First-principles data

A La dopant on a Zr site (La$_{Zr}$) in baddeleyite (ZrO$_2$) (charge +1, spin 1, about C1 symmetry, nucleus: Zr with 7 O at 2.05 to 2.21 Å, 2.05 Å from the atom with the most spin) was studied in DD-PBE0 on HSE06 geometries (remark: a lower, rearranged state exists; the isotropic part lacks core polarization), where its Zr-91 spin-dipolar hyperfine constant A$_{dip}$ (A∥ = A$_{iso}$ + 2A_dip) equals -0.34 MHz.